With RPBE, we obtain for a periodically ordered alloy containing 1 Ge_Si per 2 Si lattice sites in Si (Fd-3m) (charge-neutral SiGe cell with F-43m symmetry, under [111] uniaxial tensile stress, remaining stresses zero) a true tensile stress (at 1% tensile strain) of 1.48 GPa, a true tensile stress (at 2.5% tensile strain) of 3.61 GPa, a true tensile stress (at 5% tensile strain) of 6.82 GPa, a true tensile stress (at 7.5% tensile strain) of 9.56 GPa, a true tensile stress (at 10% tensile strain) of 11.7 GPa and a true tensile stress (at 12.5% tensile strain) of 13.2 GPa.

With GGA-PBEsol, we obtain for Cl in the Σ7 (0001) twist grain boundary of HCP Ru (A = 1.33 nm² per solute) (remark: only its sign in r2SCAN was checked against measurements) a Rice-Wang change in the work of separation per solute atom (negative if embrittling) (solute left where the cleavage finds it) of -3.09 eV.

Calculations on gaseous Mo(SiH3)F5⁻ (doublet, anion of: pentafluoro(silyl)molybdenum) with ωB97X-D3(BJ) yield a lowest Hirshfeld spin population on one F atom of -0.01 and a highest Hirshfeld spin population on one F atom of 0.07.

With scalar-relativistic r2SCAN, we obtain for the isolated neutral He–Ag diatomic system (lowest state found, V(r)/(Z_1Z_2e²/4πε_0r)) (remark: not checked against measurements) a screening function (0.7 Å apart) of 0.0366, a screening function (0.8 Å apart) of 0.0260, a screening function (0.9 Å apart) of 0.0184, a screening function (1 Å apart) of 0.0130, a screening function (1.1 Å apart) of 0.00908 and a screening function (1.2 Å apart) of 0.00636.